{"compound": "HfMoCN", "space_group": "P3m1", "system": "(11-20) surface plane, 7.4 Å thick", "method": "LDA", "near-Fermi-level density of states (DOS, window half-width ≈ 0.2 eV) [states/eV per atom]": 0.561}
{"compound": "ordered InP0.25As0.75", "space_group": "Cm", "method": "PBEsol+D3", "calculated E_gap (HOMO-LUMO) [eV]": 0.000}
{"compound": "GeIn2Te4", "system": "ultrathin sheet", "method": "r²SCAN", "near-Fermi-level density of states (DOS, window half-width ≈ 0.4 eV) [states/eV per atom]": 0.218}
{"compound": "Fe5Co", "space_group": "Cmmm", "system": "(010) surface plane, 8.0 Å thick", "method": "r²SCAN", "magnetic moment per atom [μB per atom]": 2.6}
{"compound": "HfSiTe", "space_group": "P4/nmm", "system": "I substituting for Te, 1 in 8", "method": "PBE+rVV10L", "remark": "doubtful: it includes the strain energy of another functional's geometry", "energy of substitution [eV]": -0.1}
{"compound": "Bi2Sb4Te9", "space_group": "P-3m1", "method": "PET-OMAD-S+D3(BJ) (machine-learned potential)", "ΔH_f [eV per atom]": -0.2}
{"compound": "Co4AlSiO8", "space_group": "F-43m", "method": "r²SCAN", "magnetic moment per atom [μB per atom]": 0.9}
{"compound": "Mo", "system": "slab model of the (110) surface, around 9 angstroms thick, outermost molybdenum swapped out for niobium", "method": "PBE", "vacuum work function [eV]": 4.5}
{"compound": "demicheleite-(I) (BiSI)", "space_group": "Pnma", "system": "(010) surface, 4.2 Å film", "method": "PBE", "remark": "doubtful: it includes the strain energy of another functional's geometry", "surface energy σ [J/m²]": 0.2}
{"compound": "tetragonal scheelite BiVO4", "system": "(001) surface plane, 8.7 Å thick", "method": "PBE+U", "electron affinity (EA) [eV]": 4.8}
{"compound": "NaBiSeTe", "space_group": "R3m", "system": "neutral Bi-on-Te antisite, 28-atom cell", "method": "PBE", "net spin magnetization integrated over the cell [μ_B]": 0.998, "maximum local spin moment [μ_B]": 0.196}
{"compound": "B1 AgCl", "system": "(001) surface plane, 14.0 Å thick", "method": "PBE", "electron affinity (EA) [eV]": 4.5, "observed": "AgCl (Fm-3m): electron affinity = 3 eV"}
{"compound": "ordered Ca0.5Sr0.5O2", "space_group": "I422", "system": "(100) surface plane, 12.1 Å thick", "method": "PET-OMAD-S (machine-learned potential)", "surface energy σ [J/m²]": 1.0}
{"compound": "Ga3P2As", "space_group": "P1", "system": "neutral P vacancy (site 3 of 4), 24-atom cell, from the pure elements", "method": "PET-OMat-S+D3(BJ) (machine-learned potential)", "energy of formation [eV]": 3.3}
{"compound": "CuInP2Se6", "space_group": "P-31c", "method": "PBE+D3(BJ)", "calculated min. direct gap [eV]": 0.160}
{"compound": "rock-salt HfN", "space_group": "Fm-3m", "system": "(001) surface plane, 13.5 Å thick", "method": "PBE", "near-Fermi-level density of states (DOS, window half-width ≈ 0.2 eV) [states/eV per atom]": 0.277}
{"compound": "Co3Ga", "space_group": "P6_3/mmc", "system": "(0001) surface plane, 4.0 Å thick", "method": "WC", "remark": "doubtful: it includes the strain energy of another functional's geometry", "surface energy σ [J/m²]": 2.1}
{"compound": "ilmenite-type MnGeO3", "system": "indium-on-germanium substitution (InGe), 1 of 8 replaced", "method": "PBEsol", "energy of substitution [eV]": 0.8}
{"compound": "Zr3Si3N8", "space_group": "R3", "system": "boron-on-silicon substitution (BSi), 1 of 6 replaced", "method": "PBE", "unit-cell parameter a [Å]": 9.241, "unit-cell parameter c [Å]": 6.526, "⟨d⟩ from the doped site to its 4 NNs [Å]": 1.728, "ΔV_atom/V_atom [%]": -1.220}
{"compound": "InAs", "system": "slab model of the (110) surface, around 9 angstroms thick, outermost arsenic swapped out for antimony", "method": "HSEsol", "electron affinity (EA) [eV]": 3.7}
{"compound": "ordered Al0.5In0.5", "space_group": "P4/mmm", "method": "LDA", "remark": "doubtful: it includes the strain energy of another functional's geometry", "ΔH_f [eV per atom]": 0.2}
{"compound": "MnB2", "space_group": "P6/mmm", "system": "neutral B vacancy, 24-atom cell", "method": "PBEsol", "average nearest-neighbor outward relaxation at the defect site [Å]": -0.056, "maximum host-atom displacement [Å]": 0.056}
{"compound": "ordered AlAs0.75P0.25", "space_group": "P-43m", "system": "zinc-on-aluminum substitution (ZnAl), 1 of 16 replaced", "method": "PBE", "energy of substitution [eV]": 1.2}
{"compound": "CoCuAl2", "space_group": "P4/mmm", "system": "(110) surface plane, 6.1 Å thick", "method": "LDA", "remark": "doubtful", "magnetic moment per atom [μB per atom]": 0.0}
{"compound": "Ge2Si", "space_group": "Pmn2_1", "system": "(100) surface plane, H-capped slab of thickness 7.8 Å", "method": "SCAN", "electron affinity (EA) [eV]": 3.3}
{"compound": "Ni2Cu5", "space_group": "C2/m", "system": "(100) surface plane, 12.4 Å thick", "method": "PBEsol", "near-Fermi-level density of states (DOS, window half-width ≈ 0.2 eV) [states/eV per atom]": 0.641}
{"compound": "HgP4", "space_group": "P2_1/c", "system": "(010) surface plane, 7.8 Å thick", "method": "PBEsol", "surface energy σ [J/m²]": 0.7}
{"compound": "Si6C3SnGe2", "space_group": "Cm", "system": "(010) surface, 10.8 Å film", "method": "PBE", "vacuum work function [eV]": 4.8}
{"compound": "Fe2NiSi", "space_group": "F-43m", "system": "(110) surface, 3.9 Å film", "method": "PBE", "magnetic moment per atom [μB per atom]": 1.3}
{"compound": "Ir3Ge7-type Mo3Sb7", "system": "phosphorus-on-antimony substitution (PSb) (7-fold site), 1 of 28 replaced", "method": "TPSS", "remark": "doubtful", "near-Fermi-level density of states (DOS, window half-width ≈ 0.4 eV) [states/eV per atom]": 0.683}
{"compound": "AuIn2", "system": "slab model of the (110) surface, ~9 Å thick", "method": "PBE", "vacuum work function [eV]": 4.3}
{"compound": "matlockite-type BaFCl", "system": "(100) surface plane, 11.1 Å thick", "method": "LDA", "valence band maximum below the vacuum level [eV]": 6.4}